Within r2SCAN, trigonal Sc₃₉N₃₄ [#164] is found to have a mass per unit volume of 4.12 g/cm³, a decomposition energy ΔEd (compound minus competing phases) of 17 meV/atom, a cohesive energy per atom of 6.41 eV/atom and a total density of states (TDOS) at EF of 0.16 per eV per atom.

Within r2SCAN, monoclinic Ta₃Te₄S₂ [#12] is found to have a mass per unit volume of 7.75 g/cm³, a decomposition energy ΔEd (compound minus competing phases) of 24 meV/atom, a cohesive energy per atom of 4.99 eV/atom and a total density of states (TDOS) at EF of 0.36 per eV per atom.

Rb2AgBiF6 [Fm-3m] was studied in optB86b-vdW, where its mass per unit volume equals 4.99 g/cm³ and its decomposition energy ΔEd (compound minus competing phases) equals 69 meV/atom.

Within r2SCAN, tetragonal RhMn₂Ti₃ [#123] is found to have a mass per unit volume of 7.22 g/cm³, a decomposition energy ΔEd (compound minus competing phases) of 11 meV/atom, a cohesive energy per atom of 4.74 eV/atom and a total density of states (TDOS) at EF of 0.45 per eV per atom.

orthorhombic Co₅Fe₆Mn [#65] was studied in r2SCAN, where its mass per unit volume equals 8.20 g/cm³, its decomposition energy ΔEd (compound minus competing phases) equals 62 meV/atom, its cohesive energy per atom equals 4.71 eV/atom and its total density of states (TDOS) at EF equals 0.46 per eV per atom.

Within r2SCAN, Mg8NiAl15O32 [R-3m] is found to have a mass per unit volume of 3.66 g/cm³ and a cohesive energy per atom of 6.04 eV/atom.

tetragonal AlPt₅Mn₂ [#123] was studied in r2SCAN, where its mass per unit volume equals 15.66 g/cm³, its decomposition energy ΔEd (compound minus competing phases) equals 36 meV/atom, its cohesive energy per atom equals 5.53 eV/atom and its total density of states (TDOS) at EF equals 0.45 per eV per atom.

Within r2SCAN, orthorhombic GaPd₃Li₄ [#71] is found to have a mass per unit volume of 6.25 g/cm³, a decomposition energy ΔEd (compound minus competing phases) of 36 meV/atom, a cohesive energy per atom of 3.15 eV/atom and a total density of states (TDOS) at EF of 0.27 per eV per atom.

Within r2SCAN+rVV10, tetragonal Ba₂SbH [#129] is found to have a mass per unit volume of 5.21 g/cm³, a decomposition energy ΔEd (compound minus competing phases) of -34 meV/atom and a cohesive energy per atom of 3.52 eV/atom.

Within r2SCAN, MgHfCo4 [F-43m] is found to have a mass per unit volume of 9.12 g/cm³, a decomposition energy ΔEd (compound minus competing phases) of 10 meV/atom, a cohesive energy per atom of 4.66 eV/atom and a total density of states (TDOS) at EF of 1.20 per eV per atom.

Within r2SCAN, B2 PdY is found to have a mass per unit volume of 7.58 g/cm³, a decomposition energy ΔEd (compound minus competing phases) of 34 meV/atom, a cohesive energy per atom of 5.00 eV/atom and a total density of states (TDOS) at EF of 0.56 per eV per atom.

Sr15InGe16O48 [Fmm2] was studied in r2SCANh, where its mass per unit volume equals 6.35 g/cm³ and its decomposition energy ΔEd (compound minus competing phases) equals 110 meV/atom.

α'-strontium orthosilicate [#62] was studied in r2SCAN+rVV10, where its mass per unit volume equals 4.63 g/cm³, its decomposition energy ΔEd (compound minus competing phases) equals 5 meV/atom and its cohesive energy per atom equals 6.22 eV/atom. Experiment gives it a density of 4.506 g/cm³ (orthorhombic).

Within r2SCAN+rVV10, cubic AgTe₃ [#229] is found to have a mass per unit volume of 7.27 g/cm³, a decomposition energy ΔEd (compound minus competing phases) of 11 meV/atom, a cohesive energy per atom of 2.69 eV/atom and a total density of states (TDOS) at EF of 0.61 per eV per atom.

Within r2SCAN, SrPd6Cu6 [Immm] is found to have a mass per unit volume of 9.69 g/cm³, a decomposition energy ΔEd (compound minus competing phases) of 13 meV/atom, a cohesive energy per atom of 4.06 eV/atom and a total density of states (TDOS) at EF of 0.30 per eV per atom.

orthorhombic PdK₂S₂ [#71] was studied in r2SCAN, where its mass per unit volume equals 3.42 g/cm³, its decomposition energy ΔEd (compound minus competing phases) equals -71 meV/atom and its cohesive energy per atom equals 3.42 eV/atom.

tetragonal Ga₂CuPdLa [#129] was studied in PBEsol, where its mass per unit volume equals 8.01 g/cm³, its decomposition energy ΔEd (compound minus competing phases) equals 23 meV/atom and its total density of states (TDOS) at EF equals 0.71 per eV per atom.

triclinic TaAl₁₂Sr₇O₂₄Se₂ [#1] was studied in r2SCAN, where its mass per unit volume equals 3.46 g/cm³, its decomposition energy ΔEd (compound minus competing phases) equals 111 meV/atom and its cohesive energy per atom equals 6.07 eV/atom.

Within r2SCAN+rVV10, AuGa15Bi8P8 [C2] is found to have a mass per unit volume of 6.56 g/cm³, a decomposition energy ΔEd (compound minus competing phases) of 113 meV/atom, a cohesive energy per atom of 3.23 eV/atom and a total density of states (TDOS) at EF of 0.18 per eV per atom.

Within r2SCAN+rVV10, hexagonal Ni₄LuB [#191] is found to have a mass per unit volume of 9.95 g/cm³, a decomposition energy ΔEd (compound minus competing phases) of -20 meV/atom, a cohesive energy per atom of 5.58 eV/atom and a total density of states (TDOS) at EF of 0.38 per eV per atom.

Within r2SCAN, sphalerite (zinc sulphide) is found to have a mass per unit volume of 4.14 g/cm³, a decomposition energy ΔEd (compound minus competing phases) of -599 meV/atom and a cohesive energy per atom of 3.19 eV/atom. When it is measured, the density is 4.09 g/cm³ (β, 300 K) and the cohesive energy is 609 kJ/mol (zinc blende).

Within r2SCAN+rVV10, RhPd5 [P-3m1] is found to have a mass per unit volume of 12.02 g/cm³, a decomposition energy ΔEd (compound minus competing phases) of 25 meV/atom, a cohesive energy per atom of 4.65 eV/atom and a total density of states (TDOS) at EF of 1.22 per eV per atom.

Within r2SCAN+rVV10, HgZn3S4 [P-43m] is found to have a mass per unit volume of 5.25 g/cm³, a decomposition energy ΔEd (compound minus competing phases) of 27 meV/atom and a cohesive energy per atom of 3.01 eV/atom.

Within r2SCAN+rVV10, monoclinic In₄Se₃S₂ [#12] is found to have a mass per unit volume of 5.44 g/cm³, a decomposition energy ΔEd (compound minus competing phases) of 80 meV/atom, a cohesive energy per atom of 3.38 eV/atom and a total density of states (TDOS) at EF of 0.05 per eV per atom.